Computed values

| compound | symmetry | system | functional | remark | result |
|---|---|---|---|---|---|
| hexagonal Os | P6₃/mmc | chromium diffusion via vacancies, Os-site substitutional–vacancy pair, vacancy also on the Os site | RPBE on r²SCAN geometries | not checked against measurements | migration barrier (within the (001) plane) 2.82 eV; upper bound on the migration barrier (in all three dimensions) 2.86 eV; top of the highest hop in which the guest moves (above the lowest guest-vacancy pair) 1.87 eV; solute-vacancy binding energy (positive if they attract) -0.04 eV |
| cubic intermetallic PdAl | P2₁3 | O at a vacancy of Pd near Pd on Al's site | RPBE + defect scattering theory | not checked against measurements; another form has nearly the same energy | residual resistivity in the dilute limit 65.0 μΩ cm per at.% |